{"compound": "tungsten (110) surface with an ordered (2×1) oxygen adlayer in three-fold hollows at half-monolayer coverage", "system": "reaction RuCp2 → Ru(C5H5)* + C5H5* (RuCp2 = bis(cyclopentadienyl)ruthenium), supercell area of 1.13 nm²", "method": "optB88-vdW//r²SCAN+rVV10", "remark": "r2SCAN+rVV10 missed its lab check on barriers; a lower path may exist; the saddle may be that of another motion", "activation barrier from the adsorbed state [eV]": 1.51, "saddle-point energy relative to the isolated reactants [eV]": 0.75}
{"compound": "non-crystalline HfO2 (OH coverage 6.7 nm⁻²) carrying the O-Ru(dmpd)* fragment of O-H* + Ru(dmpd)2 → O-Ru(dmpd)* + Hdmpd", "system": "reaction Ru(dmpd)* + H2 → RuH(dmpd)* + H* (with that H on an atom that held the fragment), supercell area of 1.19 nm²", "method": "optB88-vdW//r²SCAN+rVV10", "remark": "not checked against measurements; one patch of a glass that a learned potential made; the precursor's own reaction is doubtful", "activation barrier from the adsorbed state [eV]": 0.95, "saddle-point energy relative to the isolated reactants [eV]": 0.66}
{"compound": "TiN(111), with a full layer of O in the places of the next N, and H on one O in three", "system": "reaction Ru(C6H6)(chd) → Ru(C6H6)* + chd (Ru(C6H6)(chd) = (benzene)(1,3-cyclohexadiene)ruthenium), 0.93 nm² cell", "method": "rev-vdW-DF2//r²SCAN+rVV10", "remark": "r2SCAN+rVV10 missed its lab check on barriers; crowded by its periodic images; its electronic state is in doubt", "activation barrier from the adsorbed state [eV]": 2.75, "saddle-point energy relative to the isolated reactants [eV]": 1.93}
{"compound": "amorphous MoO3 with an OH density of 4.1 nm⁻², as a model of native Mo oxide", "system": "reaction [C5H4N]H* + MoO2Cl2 → [C5H4N]MoO2Cl* + HCl at a full inhibitor layer of pyridine (bound by pyridine → C5H4N* + H*; 2.0 per nm²), supercell area of 1.46 nm²", "method": "optB88-vdW//r²SCAN+rVV10", "remark": "not checked against measurements; a structure isn't fully relaxed; from a constrained structure, not a true saddle; its electronic state is in doubt; one patch of a glass that a learned potential made", "activation barrier from the adsorbed state [eV]": 1.32}
{"compound": "distorted cubic TaN(100), bare", "system": "reaction aniline → C6H6N* + H* (by C-H scission, on the surface's metal atoms), supercell area of 1.54 nm²", "method": "optB88-vdW//r²SCAN+rVV10", "remark": "r2SCAN+rVV10 missed its lab check on barriers; a structure isn't fully relaxed; its electronic state is in doubt; the ideal slab's distortion is peculiar to this cell", "activation barrier from the adsorbed state [eV]": 1.26, "saddle-point energy relative to the isolated reactants [eV]": -0.88}
{"compound": "clean Co(0001) surface", "system": "reaction Si(nPr)(OMe)3 → C6H15O3Si* + H* (by C-H scission; Si(nPr)(OMe)3 = trimethoxy(propyl)silane), supercell area of 1.47 nm²", "method": "optB88-vdW//r²SCAN+rVV10", "remark": "r2SCAN+rVV10 missed its lab check on barriers", "activation barrier from the adsorbed state [eV]": 0.91, "saddle-point energy relative to the isolated reactants [eV]": -0.42}
{"compound": "clean (100)-oriented TiC surface", "system": "reaction Ru(tmm)(CO)3 → C7H5O3Ru* + H* (by C-H scission; Ru(tmm)(CO)3 = tricarbonyl(trimethylenemethane)ruthenium), supercell area of 1.21 nm²", "method": "rev-vdW-DF2//r²SCAN+rVV10", "remark": "r2SCAN+rVV10 missed its lab check on barriers; a lower, reacted state exists", "activation barrier from the adsorbed state [eV]": 1.58}
{"compound": "a-SiO2 with a surface OH coverage of 4.1 per nm²", "system": "reaction O-H* + AlH3(NMe3) → O-AlH2(NMe3)* + H2 (AlH3(NMe3) = trihydrido(trimethylamine)aluminium), supercell area of 1.45 nm²", "method": "r²SCAN+rVV10", "remark": "this method missed its lab check on barriers; one patch of a glass that a learned potential made; the slab has a lower form", "activation barrier from the adsorbed state [eV]": 0.42, "saddle-point energy relative to the isolated reactants [eV]": -0.75}
{"compound": "OH-covered wurtzite CoO(0001) (5.7 bridging OH/nm²) as a model for the native oxide on Co", "system": "reaction Mo(C6H6)2 → Mo(C6H6)* + C6H6, supercell area of 1.40 nm²", "method": "r²SCAN+rVV10", "remark": "this method missed its lab check on barriers; a lower path may exist", "activation barrier from the adsorbed state [eV]": 0.99}
{"compound": "Si(100)-(2×1), with one H on each dimer atom, carrying the product of Mo(PhEt)2 → Mo(PhEt)* + PhEt (with further changes of bonds)", "system": "reaction MoH2(PhEt)* + H2 → MoH2(H2)* + PhEt, 1.18 nm² cell", "method": "optB88-vdW//r²SCAN+rVV10", "remark": "not checked against measurements; a lower path may exist; the precursor's own reaction is doubtful; the products lie above the transition state", "activation barrier from the adsorbed state [eV]": 1.76, "saddle-point energy relative to the isolated reactants [eV]": 1.67}
{"compound": "W native oxide, modeled as a-WO3 with 4.1 OH/nm²", "system": "reaction O-H* + Ru(EtCp)(dmpd) → O-Ru(EtCp)* + Hdmpd (Ru(EtCp)(dmpd) = (2,4-dimethylpentadienyl)(ethylcyclopentadienyl)ruthenium), supercell area of 1.46 nm²", "method": "r²SCAN+rVV10", "remark": "this method missed its lab check on barriers; a lower path may exist; one patch of a glass that a learned potential made; the saddle may be that of another motion", "activation barrier from the adsorbed state [eV]": 0.22, "saddle-point energy relative to the isolated reactants [eV]": -0.89, "largest barrier from any local minimum along the path [eV]": 0.35}
{"compound": "amorphous TiO2 carrying chemisorbed O-Mo(PhEt)(PhEt·H)* (from Mo(PhEt)2 + O-H*, H added to one PhEt), 4.1 OH per nm²", "system": "reaction Mo(PhEt)(PhEt·H)* + H2 → MoH(PhEt)(PhEt·H)* + H* (with that H on an atom that held the fragment), supercell area of 1.46 nm²", "method": "optB88-vdW//r²SCAN+rVV10", "remark": "not checked against measurements; a lower path may exist; one patch of a glass that a learned potential made; the precursor's own reaction is doubtful", "activation barrier from the adsorbed state [eV]": 1.33, "saddle-point energy relative to the isolated reactants [eV]": 1.21}
{"compound": "bare NiSi(010) surface, indexed in Pnma with b as the shortest axis", "system": "reaction C4H9S* → C4H9* + S* at a full inhibitor layer of butanethiol (bound by BuSH → C4H9S* + H*; 4.4 per nm²), supercell area of 1.13 nm²", "method": "rev-vdW-DF2//r²SCAN+rVV10", "remark": "r2SCAN+rVV10 missed its lab check on layers' densities and losses; a lower path may exist; the slab has a lower form", "activation energy Ea [eV]": 0.52}
{"compound": "amorphous Si3N4 with 4.3×10¹⁴ cm⁻² NH2 and 4.3×10¹⁴ cm⁻² NH", "system": "reaction N-H* + Ir(MeCp)(chd) → N-Ir(chd)* + MeCpH (Ir(MeCp)(chd) = (1,3-cyclohexadiene)(methylcyclopentadienyl)iridium), supercell area of 1.16 nm²", "method": "r²SCAN+rVV10", "remark": "this method missed its lab check on barriers; a higher saddle may lie on the way; its edge-sharing tetrahedra may be unusually reactive; one patch of a glass that a learned potential made; the slab has a lower form", "activation barrier from the adsorbed state [eV]": 1.86, "saddle-point energy relative to the isolated reactants [eV]": 0.92}
{"compound": "clean Rh(111) surface", "system": "reaction MoF6 → MoF5* + F*, supercell area of 0.99 nm²", "method": "r²SCAN+rVV10", "remark": "this method missed its lab check on barriers; r2SCAN+rVV10's magnetism here may be an artefact", "activation barrier from the adsorbed state [eV]": 0.32, "saddle-point energy relative to the isolated reactants [eV]": -1.26}
{"compound": "2×1 reconstruction of the Si0.5Ge0.5 (100) surface terminated with one hydrogen per dimerized atom", "system": "reaction Si-H* + SiH3Cl → Si-Cl* + SiH4, supercell area of 1.22 nm²", "method": "ωB97M-V//r²SCAN+rVV10", "remark": "r2SCAN+rVV10 missed its lab check on barriers; one random arrangement of the alloy", "activation barrier from the adsorbed state [eV]": 1.86, "saddle-point energy relative to the isolated reactants [eV]": 1.51}
{"compound": "amorphous Ta2O5 (4.7 OH per nm²) after chemisorption of (ethylcyclopentadienyl)(dimethylpentadienyl)ruthenium as O-Ru(EtCp)* at O-H* sites with release of Hdmpd", "system": "reaction Ru(EtCp)* + H2 → RuH(EtCp)* + H* (with that H on an atom that held the fragment), supercell area of 1.27 nm²", "method": "r²SCAN+rVV10", "remark": "not checked against measurements; a bond of the adsorbed molecule is much longer than in the gas; one patch of a glass that a learned potential made; the precursor's own reaction is doubtful; the slab has a lower form", "activation barrier from the adsorbed state [eV]": 1.20}
{"compound": "bare Ru(0001)", "system": "reaction Cu(dmap)2 → Cu(dmap)* + dmap* (Cu(dmap)2 = bis(1-dimethylamino-2-propoxo)copper), 1.57 nm² cell", "method": "rev-vdW-DF2//r²SCAN+rVV10", "remark": "r2SCAN+rVV10 missed its lab check on barriers; a higher saddle may lie on the way; the adsorbed molecule has a nearly broken bond", "activation barrier from the adsorbed state [eV]": 1.20}
{"compound": "Ru(0001) surface covered by disordered RuO2 with 3.8 OH/nm² (Ru native-oxide model)", "system": "reaction HfCpCl3 → Hf(C5H5)Cl2* + Cl* (HfCpCl3 = trichloro(cyclopentadienyl)hafnium), supercell area of 1.57 nm²", "method": "rev-vdW-DF2//r²SCAN+rVV10", "remark": "r2SCAN+rVV10 missed its lab check on barriers; a structure isn't fully relaxed; an unconfirmed saddle; includes a change of the surface's moments; its electronic state is in doubt; one patch of a glass that a learned potential made", "activation barrier from the adsorbed state [eV]": 0.43}
{"compound": "hydroxylated monoclinic ZrO2(-111), with 4.5 bridging OH per nm², carrying the product of Ru(dmbd)(CO)3 → Ru(dmbd)(CO)2* + CO", "system": "reaction Ru(dmbd)(CO)2* + H2 → Ru(dmbd)(CO)2(H2) (which leaves the surface), supercell area of 1.33 nm²", "method": "rev-vdW-DF2//r²SCAN+rVV10", "remark": "not checked against measurements", "activation barrier from the adsorbed state [eV]": 0.71, "saddle-point energy relative to the isolated reactants [eV]": 0.54, "final-state energy with products adsorbed, relative to reactants at infinite separation [eV]": 0.07, "net reaction energy with reactants and products at infinite separation [eV]": 0.60, "product desorption energy [eV]": 0.53}
{"compound": "c(2×2)-Cl phase on Cu(100), half a monolayer in the fourfold hollow sites", "system": "reaction RuO4 → RuO3* + O*, supercell area of 1.01 nm²", "method": "optB88-vdW//r²SCAN+rVV10", "remark": "r2SCAN+rVV10 missed its lab check on barriers; a higher saddle may lie on the way; other bonds change too; the saddle may be that of another motion", "activation barrier from the adsorbed state [eV]": 0.71, "saddle-point energy relative to the isolated reactants [eV]": 0.34}
{"compound": "a-Al2O3 with a surface OH coverage of 7.2 per nm²", "system": "reaction [C2H3O2]* + MoO2(acac)2 → acac* + [C2H3O2]MoO2(acac)* (MoO2(acac)2 = bis(acetylacetonato)dioxomolybdenum) at a full inhibitor layer of acetic acid (bound by AcOH + OH* → C2H3O2* + H2O; 5.4 per nm²), supercell area of 1.11 nm²", "method": "ωB97M-V//r²SCAN+rVV10", "remark": "not checked against measurements; a higher saddle may lie on the way; crowded by its periodic images; from a constrained structure, not a true saddle; one patch of a glass that a learned potential made; the reference layer relaxed to a lower form; the slab has a lower form", "activation barrier from the adsorbed state [eV]": 2.78}
{"compound": "clean Ir(111) surface", "system": "reaction HfCp(NMe2)3 → C11H22HfN3* + H* (by C-H scission; HfCp(NMe2)3 = (cyclopentadienyl)tris(dimethylamido)hafnium), supercell area of 1.02 nm²", "method": "RPBE//r²SCAN+rVV10", "remark": "r2SCAN+rVV10 missed its lab check on barriers; crowded by its periodic images; the adsorbed molecule has a nearly broken bond", "activation barrier from the adsorbed state [eV]": 0.93}